Relaxed structures from a DFT study of the recoil ejection of C from the surface of graphite(0001)

They can include metastable forms, forms that only their symmetry keeps from distorting, and reference structures, such as a clean host or a free molecule. Many lattices were held, and may come from another functional. Learned potentials proposed many of the starting structures, and made any amorphous part.

A slab (150 C atoms), relaxed in r2SCAN with the first 100 atoms held:
150
Lattice="12.2736 0 0 -6.1368 10.6292 0 0 0 20.7" pbc="T T F"
C 0 0 2
C 2.455 0 2
C 4.909 0 2
C 7.364 0 2
C 9.819 0 2
C 0 1.417 2
C 2.455 1.417 2
C 4.909 1.417 2
C 7.364 1.417 2
C 9.819 1.417 2
C -1.227 2.126 2
C 1.227 2.126 2
C 3.682 2.126 2
C 6.137 2.126 2
C 8.591 2.126 2
C -1.227 3.543 2
C 1.227 3.543 2
C 3.682 3.543 2
C 6.137 3.543 2
C 8.591 3.543 2
C -2.455 4.252 2
C 0 4.252 2
C 2.455 4.252 2
C 4.909 4.252 2
C 7.364 4.252 2
C -2.455 5.669 2
C 0 5.669 2
C 2.455 5.669 2
C 4.909 5.669 2
C 7.364 5.669 2
C -3.682 6.378 2
C -1.227 6.378 2
C 1.227 6.378 2
C 3.682 6.378 2
C 6.137 6.378 2
C -3.682 7.795 2
C -1.227 7.795 2
C 1.227 7.795 2
C 3.682 7.795 2
C 6.137 7.795 2
C -4.909 8.503 2
C -2.455 8.503 2
C 0 8.503 2
C 2.455 8.503 2
C 4.909 8.503 2
C -4.909 9.921 2
C -2.455 9.921 2
C 0 9.921 2
C 2.455 9.921 2
C 4.909 9.921 2
C 0 0 5.342
C 2.455 0 5.342
C 4.909 0 5.342
C 7.364 0 5.342
C 9.819 0 5.342
C 1.227 0.709 5.342
C 3.682 0.709 5.342
C 6.137 0.709 5.342
C 8.591 0.709 5.342
C 11.046 0.709 5.342
C -1.227 2.126 5.342
C 1.227 2.126 5.342
C 3.682 2.126 5.342
C 6.137 2.126 5.342
C 8.591 2.126 5.342
C 0 2.834 5.342
C 2.455 2.834 5.342
C 4.909 2.834 5.342
C 7.364 2.834 5.342
C 9.819 2.834 5.342
C -2.455 4.252 5.342
C 0 4.252 5.342
C 2.455 4.252 5.342
C 4.909 4.252 5.342
C 7.364 4.252 5.342
C -1.227 4.96 5.342
C 1.227 4.96 5.342
C 3.682 4.96 5.342
C 6.137 4.96 5.342
C 8.591 4.96 5.342
C -3.682 6.378 5.342
C -1.227 6.378 5.342
C 1.227 6.378 5.342
C 3.682 6.378 5.342
C 6.137 6.378 5.342
C -2.455 7.086 5.342
C 0 7.086 5.342
C 2.455 7.086 5.342
C 4.909 7.086 5.342
C 7.364 7.086 5.342
C -4.909 8.503 5.342
C -2.455 8.503 5.342
C 0 8.503 5.342
C 2.455 8.503 5.342
C 4.909 8.503 5.342
C -3.682 9.212 5.342
C -1.227 9.212 5.342
C 1.227 9.212 5.342
C 3.682 9.212 5.342
C 6.137 9.212 5.342
C 2.451 -0.001 8.71
C 4.906 -0.001 8.71
C 7.36 -0.001 8.71
C 9.815 -0.001 8.71
C 12.27 -0.001 8.71
C -0.002 1.416 8.71
C 2.452 1.416 8.71
C 4.907 1.416 8.71
C 7.362 1.416 8.71
C 9.817 1.416 8.71
C 1.224 2.125 8.71
C 3.678 2.125 8.71
C 6.133 2.125 8.71
C 8.588 2.125 8.71
C 11.042 2.125 8.71
C -1.23 3.541 8.71
C 1.225 3.541 8.71
C 3.68 3.541 8.71
C 6.135 3.541 8.71
C 8.589 3.541 8.71
C -0.004 4.251 8.71
C 2.451 4.251 8.71
C 4.906 4.251 8.71
C 7.36 4.251 8.71
C 9.815 4.251 8.71
C -2.457 5.667 8.71
C -0.002 5.667 8.71
C 2.452 5.667 8.71
C 4.907 5.667 8.71
C 7.362 5.667 8.71
C -1.231 6.377 8.71
C 1.224 6.377 8.71
C 3.678 6.377 8.71
C 6.133 6.377 8.71
C 8.588 6.377 8.71
C -3.684 7.793 8.71
C -1.23 7.793 8.71
C 1.225 7.793 8.71
C 3.68 7.793 8.71
C 6.135 7.793 8.71
C -2.459 8.503 8.71
C -0.004 8.503 8.71
C 2.451 8.503 8.71
C 4.906 8.503 8.71
C 7.36 8.503 8.71
C -4.912 9.919 8.71
C -2.457 9.919 8.71
C -0.002 9.919 8.71
C 2.452 9.919 8.71
C 4.907 9.919 8.71
